With DFT-PBEsol, we obtain for the vacancy in W (space group Im-3m) (remark: the same calculation in r2SCAN missed its lab check on diffusion in compounds, but not in pure metals) a migration energy barrier of 1.72 eV and an activation energy of diffusion, formation plus migration of 5.13 eV.

Calculations on atomic Si(ads) on the Si-terminated (211) plane of CuAl2-type Ta2Si (ideal cut) with DFT-r2SCAN (remark: this method missed its lab check on pure metals' adatoms; another, rearranged cut of this plane is lower; this ideal face wouldn't be stable in equilibrium) yield an E_m (∥ [-111]) of 1.35 eV and an E_m (⊥ [-111]) of 2.13 eV.

With DFT-PBEsol, we obtain for Al self-adatom on fcc Al(210) (in a larger cell of 180 sites, ideal cut) (remark: the same calculation in r2SCAN missed its lab check; this ideal face wouldn't be stable in equilibrium) an E_m (∥ [001]) of 0.60 eV and an E_m (⊥ [001]) of 0.76 eV.

With DFT-PBEsol, we obtain for migration of the Ti(Ta)–V(Ta) pair in θ-TaN (space group P-6m2) (path: the lowest for long-range travel within one plane) (remark: not checked against measurements) a migration energy barrier of 3.55 eV, a pressure derivative of the migration barrier, dE_m/dP of 2.8 Å3, a biaxial strain sensitivity of the activation energy for migration, (001) plane, tension positive of -159 meV/%, a lowest (signed) strain coefficient of the migration energy among orientations, under uniaxial tension along [100] of -113 meV/% and a largest (most positive) strain coefficient of the migration energy among orientations, under uniaxial tension along [100] of 58 meV/%.